## amorphous In-Ga oxide (In:Ga = 1:2), O atom (bonded to 2 In and 1 Ga; 2.78 Å from the defect) at interstitial H (charge -1; as H on metal; nearest metals Ga at 1.5 Å, In at 2.7 Å, Ga at 2.8 Å, Ga at 3.5 Å and Ga at 3.6 Å)
LAK on r²SCAN geometries results
remark: such values missed their lab check; a learned potential made the glass; usually not the lowest form at this charge; includes a lasting rearrangement of the glass
¹⁷O quadrupolar coupling constant C_Q: 4.05 MHz